DFT results

Al at the coincidence interface between Mo(110) and bilayer graphene, energetically preferred site, 1.12 nm² of interface per solute atom, supercell of 16:22 surface unit cells, rotated 6.2°, graphene strain -0.1% and -2.6% by r²SCAN+rVV10 (remark: an idealized interface, with no sites tried inside the graphene) -> shortest Al-Mo distance from the solute 2.67 Å, shortest Al-C distance from the solute 3.23 Å, Bader charge of the Al solute 0.91 e, Voronoi volume of the Al solute 17.2 Å³